Computed values

Within DFT (r2SCAN), ZrNb2Fe4Co (R3m) is found to have a highest magnetic moment on any atom of 2.60 μB, a magnetization of 0.98 T, an absolute value of the spin polarization at E$_{F}$ of 19 % and an energy of the lowest non-ferromagnetic order relative to the ferromagnetic state of 18 meV per magnetic atom.
Within DFT (r2SCAN), PdCoSr (#129) is found to have a net magnetization of 0.00 μB/atom.
Within DFT (r2SCAN), Au$_{3}$LaC$_{3}$ (#2) is found to have a formation energy of -0.34 eV atom⁻¹.
ErEuCe$_{3}$N$_{5}$ (#12) was studied in DFT (r2SCAN), where its density equals 8.47 g cm⁻³, its ΔE vs. competing phases equals 22 meV/atom and its electronic density of states at the Fermi level N(E$_{F}$) equals 0.97 per eV per atom.
Within r2SCAN+U, Co$_{3}$Cu$_{2}$O$_{5}$ (#156) is found to have a bulk modulus of 173 GPa.
When AuI (P42/ncm) is measured, the formation enthalpy is 0 eV/atom (298 K). gold(I) iodide (AuI) (#138) was studied in r2SCANh, where its formation energy equals -0.12 eV atom⁻¹.
The (001) surface of Co4NiIr5 (Amm2) was studied in DFT (r2SCAN), where its γ$_{surf}$ equals 2.42 J m-2.
The (101) surface of Mn5PdPt4 (P4/m) was studied in DFT (r2SCAN), where its E$_{vac}$ − E$_{F}$ equals 4.31 eV.
Within DFT (r2SCAN), Cr$_{4}$ScTmSi$_{4}$ (#123) (remark: 4f moments left out) is found to have a net magnetization of 0.00 μB/atom.
AlPd$_{2}$Mn$_{2}$Ge (#123) was studied in DFT (r2SCAN), where its highest magnetic moment on any atom equals 3.87 μB, its magnetization equals 0.00 T, its absolute value of the spin polarization at E$_{F}$ equals 0.00 % and its energy of the lowest non-ferromagnetic order relative to the ferromagnetic state equals -101 meV per magnetic atom.
Al$_{2}$PtMn$_{4}$B$_{4}$O$_{12}$ (#121) was studied in r2SCAN+U, where its net magnetization equals 0.00 μB/atom.
Within DFT (r2SCAN), TaZrN$_{3}$ (#191) is found to have a density of 6.90 g cm⁻³, a ΔE vs. competing phases of 190 meV/atom, an E$_{coh}$ per atom of 6.93 eV atom⁻¹ and an electronic density of states at the Fermi level N(E$_{F}$) of 0.16 per eV per atom.